| crystal | space group | method | D(E) averaged from about 0.4 eV below to about 0.4 eV above EF [states/eV per atom] |
|---|---|---|---|
| SrTiNiAs2 | I-4m2, tetragonal | r2SCAN meta-GGA | 0.354 |